1. Bi1 Co1 Ti1 (space group F-43m): r2SCAN meta-GGA m<sub>h</sub>* (harmonic average over directions) 0.621 m0